| Crystal | Symmetry | Theory | Bulk modulus [GPa] |
|---|---|---|---|
| MoSn2 | P6222, #180 | r²SCAN | 126 |